First-principles data

crystal; symmetry; case; theory; remark; result
β-N₄Si₃; P6₃/m; C-Ge pair (C(N)–Ge(Si)), charge -1, on the N site with 3 Si at 1.73 to 1.74 Å, atom: C with 2 Si at 1.73 Å and 1 Ge at 1.80 Å, part of the defect; r²SCAN ΔSCF; such values missed their lab check; "C 1s binding energy minus that of carbon substituting for silicon in charge state 0 -8.74 eV; initial-state contribution to the C 1s core-level shift relative to substitutional C on the Si site in charge state 0 -8.40 eV; final-state screening term in ΔE_B(C 1s) relative to C_Si(q = 0) -0.34 eV"
pristine molybdenum (110) substrate; -; "C atom (in CH3; bonded to 3 H, and to 3 Mo of the surface) of the adsorbed product of the step AlMe3 → AlMe2* + Me*, surface coverage 0.89 nm⁻²"; PBEsol ΔSCF on r²SCAN+rVV10 geometries; "not checked against measurements; the product may have lower forms"; C 1s core-level shift with respect to C bound to 3 H and Al in gaseous TMA, after addition of the adsorbate-free surface work function -0.45 eV
dehydrated amorphous SiO₂ with strained, exposed Si sites and 1.4 free OH/nm²; -; "C atom (in C3H7O; bonded to 3 H and C; one of 2 alike) of reacted iPrOH (split into C3H7O (on Si) and H (on O)), surface coverage 0.69 nm⁻²"; HSE06 ΔSCF on r²SCAN+rVV10 geometries; "not checked against measurements; one small patch, and a learned potential made the glass; the surface is metastable, as it has a lower form; other products may be lower"; core-level C 1s binding-energy shift (relative to C bonded to 3 H and C in gaseous iPrOH) -0.34 eV
Ru(0001) surface with a 1/4 ML p(2×2) oxygen adlayer in hcp hollow sites; -; "C atom (bonded to 3 H and Si; one of 3 alike) of intact adsorbed trimethyl(pyrrolidino)silane, surface coverage 0.99 nm⁻²"; PBEsol ΔSCF on r²SCAN+rVV10 geometries; "not checked against measurements; the hole is probably overscreened in this small cell; a charge-transfer final state, so the main line may lie higher"; core-level C 1s binding-energy shift (relative to C bonded to 3 H and Si in gaseous SiMe3(NC4H8), after adding the adsorbate-free surface's work function) 0.38 eV
pristine iridium (111) substrate; -; C atom (bonded to F, and to 3 Ir of the surface) of intact adsorbed CF, surface coverage 0.98 nm⁻²; PBEsol ΔSCF on r²SCAN+rVV10 geometries; not checked against measurements; XPS chemical shift of C 1s vs. C bonded to 4 H in CH₄(g) (adsorbate-free surface work function added) 0.67 eV
amorphous Al₂O₃ with a surface OH density of 7.2 nm⁻²; -; C atom (bonded to 2 H, C and Ru) of intact adsorbed RuCpEt(CO)2, surface coverage 0.90 nm⁻²; HSE06 ΔSCF on r²SCAN+rVV10 geometries; "not checked against measurements; one small patch, and a learned potential made the glass; the surface is metastable, as it has a lower form"; core-level C 1s binding-energy shift (relative to C bonded to 2 H, C and Ru in gaseous RuCpEt(CO)2) -0.13 eV
bare CoSi2(111), ending in a Si-Co-Si trilayer; -; C atom (bonded to 3 C and N) of intact adsorbed tBuNH2, coverage 0.91 per nm²; PBEsol ΔSCF on r²SCAN+rVV10 geometries; not checked against measurements; core-level C 1s binding-energy shift (relative to C bonded to N and 3 C in gaseous tBuNH2, after adding the adsorbate-free surface's work function) 0.25 eV
bare (010) surface of NiSi (space group Pnma, b < a and b < c); -; "C atom (in CH3Cl2Si; bonded to 3 H and Si) of reacted SiMeCl3 (split into CH3Cl2Si (on Ni and Si) and Cl (on Si)), surface coverage 0.89 nm⁻²"; r²SCAN ΔSCF on r²SCAN+rVV10 geometries; "not checked against measurements; the thin slab distorts; the surface is metastable, as it has a lower form; other products may be lower"; "core-level C 1s binding-energy shift (relative to C bonded to 3 H and Si in gaseous SiMeCl3, after adding the adsorbate-free surface's work function) -1.87 eV; initial-state part of the C 1s shift (relative to C bonded to 3 H and Si in gaseous SiMeCl3, after adding the adsorbate-free surface's work function) -0.03 eV; final-state (screening) part of the C 1s shift (relative to C bonded to 3 H and Si in gaseous SiMeCl3, after adding the adsorbate-free surface's work function) -1.84 eV"